Measurements on Ca (Fm-3m) find a bulk modulus of 18.4 GPa (0 K). hcp Ca (P63/mmc) was studied in r²SCAN, where its bulk modulus equals 18 GPa. Ga3Al2As4Sb (Imm2) was studied in HSE06, where its CBM effective mass equals 0.10 m₀. Within PBEsol, MgZn2S2Se (P3m1) is found to have an elastic stiffness coefficient c13 of 41.76 GPa, an elastic stiffness coefficient c33 of 116.2 GPa, an elastic stiffness coefficient c44 of 20.99 GPa, an isotropic Poisson ratio (VRH) of 0.330, a polycrystalline longitudinal elastic wave velocity vl of 5.095 km/s and a S-wave velocity of the polycrystalline material of 2.565 km/s. Within optB88-vdW+SOC, the zirconium titanium selenide ZrTi2Se6 (R-3) is found to have a density of states N(E) averaged over approximately EF ± 0.2 eV of 0.267 states/eV per atom. Within HSE06, LaAuZn2Al (Imm2) (remark: doubtful: it includes the strain energy of another functional's geometry) is found to have a heat of formation of -0.55 eV atom⁻¹. Within HSE06, Al4GeHfO10 (Amm2) (external pressure of 2.5 GPa) (remark: without LO-TO splitting) is found to have a highest Γ-point phonon frequency of 913 cm-1. Within HSE06, reidite-type hafnium orthosilicate (biaxially strained by -2.4% in the (110) plane) is found to have a calculated smallest valence-to-conduction band gap at the same k-point of 6.849 eV. Within r²SCAN, RuCu (P4mm) is found to have a density of states N(E) averaged over approximately EF ± 0.2 eV of 0.911 states/eV per atom, a ħω_p (directional average) of 5.452 eV, a free-carrier plasma energy in the ab plane of 6.322 eV, a Drude plasma frequency for light polarized along c of 3.043 eV, a bulk resistivity × MFP, directional mean of 6.936 10⁻¹⁶ Ω m² and a ρλ perpendicular to the c-axis of 5.231 10⁻¹⁶ Ω m². the lithium ruthenium fluoride LiRuF6 (P312) (biaxially strained by +3% in the (11-20) plane) was studied in r²SCAN, where its total magnetic moment per atom equals 0.38 Bohr magnetons per atom. Within rVV10, As4SeS3Br4 (Cm) is found to have a CBM effective mass of 0.26 m₀. the magnesium hafnium oxide Mg6HfO8 (Fm-3m) was studied in TASK (remark: doubtful), where its hole eff. mass (directional harmonic avg.) equals 2.072 m₀. the cesium lead antimonide Cs2PbSb2 (Ibam) was studied in PBEsol, where its volume equals 47.2 Å3/atom.